DFT results

Rh(111)/Si-terminated 3C-SiC(111) coincidence interface containing Sn, one solute atom per 0.75 nm², matched at 4:3 surface cells, rotated by 30°, SiC strained by 0.7% and 0.7% by r2SCAN (remark: not checked against measurements; an idealized interface, with no sites tried inside the SiC) → min E_seg vs. substitutional solute in bulk Rh (E_seg < 0: segregation favored) -0.12 eV
Ti at the Σ3 (112)[1-10] symmetric tilt grain boundary in fcc Rh, one solute atom per 0.71 nm² by PBEsol (remark: the same calculation in r2SCAN missed its lab check) → min E_seg vs. substitutional solute in bulk Rh (E_seg < 0: segregation favored) -0.09 eV
Ni segregant at the O-terminated Rh(111)/SiO2(0001) coincidence interface (SiO2 as α-quartz), one solute atom per 0.81 nm², matched at 13:4 surface cells, rotated by 13.9°, SiO2 strained by -1.5% and -1.5% by r2SCAN (remark: not checked against measurements; an idealized interface, with no sites tried inside the SiO2) → min E_seg vs. substitutional solute in bulk Rh (E_seg < 0: segregation favored) -1.14 eV
Ni at the coincidence-site interface formed by joining Rh(111) to Ti(0001), one solute atom per 1.00 nm², matched at 16:13 surface cells, rotated by 13.9°, Ti strained by 1.6% and 1.6% by r2SCAN (remark: not checked against measurements; an idealized interface, with no sites tried inside the Ti; a lower structure may exist) → min E_seg vs. substitutional solute in bulk Rh (E_seg < 0: segregation favored) -0.15 eV